{"formula": "mono-F-terminated Si(100)-(2×1) (one F bonded to each dimer atom)", "case": "etch step Cl(g) → Cl (on the site's own Si), with the surface's Si-Si parted (the first reaction of Cl• near the Si-Si dimer bond of (*Si)2(*SiF)SiF), 1.18 nm² cell", "xc": "r2SCAN+rVV10", "remark": "the path was followed in a higher electronic state", "Si-Cl distance of the newly formed bond in the product [angstrom]": 2.07}